According to DFT-PBEsol, FeCo2 (space group C2/m) (+1.5% uniaxial strain along [001], other dimensions held) has an electronic DOS in a window of about ±0.2 eV centered on the Fermi energy of 0.929 states/eV per atom, a spin polarization around the Fermi energy of -55.31 %, a highest spin magnetic moment among all atomic sites of 2.478 μ_B, an elastic strain energy of 2.756 meV atom⁻¹ and an axial stress under uniaxial loading (tensile positive) of 5.521 GPa.
At the DFT-PBE level, orthorhombic Fe2PtPd (space group Pmmm, #47) shows an electronic DOS in a window of about ±0.2 eV centered on the Fermi energy of 0.687 states/eV per atom, a spin polarization around the Fermi energy of -50.75 % and a highest spin magnetic moment among all atomic sites of 2.953 μ_B.
At the DFT-r2SCAN level, cubic Nb3Cu (space group Pm-3m, #221) shows an electronic DOS in a window of about ±0.2 eV centered on the Fermi energy of 1.228 states/eV per atom and an average electron speed at the Fermi level of 3.804 10⁵ m/s.
At the DFT-PBEsol level, MoAs (space group P63/mmc) shows an electronic DOS in a window of about ±0.2 eV centered on the Fermi energy of 0.510 states/eV per atom and an average electron speed at the Fermi level of 5.258 10⁵ m/s.
According to DFT-PBE, trigonal HgSbS2 (space group P3m1, #156) (remark: doubtful) has an electronic DOS in a window of about ±0.2 eV centered on the Fermi energy of 0.733 states/eV per atom and an average electron speed at the Fermi level of 2.502 10⁵ m/s.
According to PBE+D3(BJ), cubic AgS (space group F-43m, #216) has an electronic DOS in a window of about ±0.2 eV centered on the Fermi energy of 0.899 states/eV per atom, an average electron speed at the Fermi level of 4.754 10⁵ m/s, a GH of 1.99 GPa, a Young's modulus E in the Hill approximation of 5.91 GPa, a C11 of 67.53 GPa and a C12 of 67.08 GPa.
According to DFT-PBE, tetragonal Si5C3Ge2 (space group I-4m2, #119) (+3.6% axial strain along [001] at fixed cross-section) has an electronic DOS in a window of about ±0.2 eV centered on the Fermi energy of 0.236 states/eV per atom and an axial stress under uniaxial loading (tensile positive) of 7.766 GPa.
At the DFT-PBEsol level, LaRhGe3 (space group I4mm) (+3% biaxial strain in the (110) plane) shows an electronic DOS in a window of about ±0.2 eV centered on the Fermi energy of 0.311 states/eV per atom, an elastic strain energy of 19.17 meV atom⁻¹ and a mean in-plane normal stress in the tension-positive convention of 5.160 GPa.
According to RPBE, rhombohedral MoCo (space group R-3m, #166) (remark: not the ground state) has an electronic DOS in a window of about ±0.2 eV centered on the Fermi energy of 1.294 states/eV per atom, an average electron speed at the Fermi level of 3.945 10⁵ m/s, a spin polarization around the Fermi energy of -12.24 %, a highest spin magnetic moment among all atomic sites of 0.943 μ_B and a ΔE relative to P4/mmm of 140.4 meV atom⁻¹.
According to rev-vdW-DF2, Si2CGe (space group P3m1) has an electronic DOS in a window of about ±0.2 eV centered on the Fermi energy of 0.248 states/eV per atom and an average electron speed at the Fermi level of 5.436 10⁵ m/s.
According to DFT (LDA), orthorhombic MnFePd3Ni3 (space group Pmmm, #47) (+2.4% axial strain along [010] at fixed cross-section) has an electronic DOS in a window of about ±0.2 eV centered on the Fermi energy of 0.772 states/eV per atom, a spin polarization around the Fermi energy of -39.87 % and a highest spin magnetic moment among all atomic sites of 3.650 μ_B.
At the PBE+D3(BJ) level, trigonal MoVSTe3 (space group P3m1, #156) shows an electronic DOS in a window of about ±0.2 eV centered on the Fermi energy of 0.447 states/eV per atom, a spin polarization around the Fermi energy of -46.12 % and a highest spin magnetic moment among all atomic sites of 0.685 μ_B.
According to DFT-PBE, GeCSi6 (space group Pm) (-4.5% biaxial strain in the (001) plane, other dimensions held) has an electronic DOS in a window of about ±0.2 eV centered on the Fermi energy of 0.153 states/eV per atom and a mean in-plane normal stress in the tension-positive convention of -12.30 GPa.
At the DFT-PBEsol level, face-centered cubic Pd (under 1.5 GPa pressure) shows an electronic DOS in a window of about ±0.2 eV centered on the Fermi energy of 2.124 states/eV per atom and an average electron speed at the Fermi level of 3.001 10⁵ m/s.
According to DFT-PBE, hexagonal CaPt5 (space group P6/mmm, #191) (keeping the BaPt5 lattice) has an electronic DOS in a window of about ±0.2 eV centered on the Fermi energy of 0.664 states/eV per atom.
At the DFT-r2SCAN level, rhombohedral Li2Ca4AgCd (space group R-3m, #166) shows an electronic DOS in a window of about ±0.2 eV centered on the Fermi energy of 0.855 states/eV per atom.